{"compound": "β-Si3N4 (0001) slab, Si-H coverage 6.0 nm⁻² and NH coverage 6.0 nm⁻²", "system": "etch step (*N)2(*NH)SiH + HF(g) + H2O(g) → (*N)2SiHF···*NH2 + H2O(g) (HF adding across the Si-N back bond (to *NH), with H2O as the proton's relay), 1.50 nm² slab model", "method": "HSE06-D3(BJ)//r²SCAN+rVV10", "remark": "not checked against measurements", "combined adsorption energy E_ads of both molecules in the pre-reaction complex (negative if favourable) [eV]": -0.96, "overall reaction energy (isolated reactants to isolated products) [eV]": 0.08, "reaction energy ΔEr (free reactants to adsorbed products, desorption excluded) [eV]": -0.26, "desorption energy E_des of the volatile product [eV]": 0.35}
{"compound": "α-cristobalite SiO2 cut along the (101) plane and hydroxylated to 4.9 Q³ Si–OH groups per nm²", "system": "etch step (*O)3Si(CH3) + HF(g) + H2O(g) → (*O)3SiF + CH4(g) + H2O(g) (HF replacing CH3, with H2O as the proton's relay), 1.63 nm² slab model", "method": "r²SCAN+rVV10", "remark": "not checked against measurements", "combined adsorption energy E_ads of both molecules in the pre-reaction complex (negative if favourable) [eV]": -1.42, "ΔE_rxn (separated reactants → separated products, best site found) [eV]": -1.51}
{"compound": "Ge(111), with one H on each top Ge atom", "system": "etch step (*Ge)Si(OH)3 + HF(g) + H2O(g) → *GeH + H2O(g) + SiF(OH)3(g) (HF breaking the last Si-Ge back bond, with H2O as the proton's relay), 1.25 nm² cell", "method": "HSE06-D3(BJ)//r²SCAN+rVV10", "remark": "not checked against measurements", "combined adsorption energy E_ads of both molecules in the pre-reaction complex (negative if favourable) [eV]": -1.03, "overall reaction energy (isolated reactants to isolated products) [eV]": -0.90, "reaction energy ΔEr (free reactants to adsorbed products, desorption excluded) [eV]": -1.59, "energy required to desorb both gaseous products [eV]": 0.69}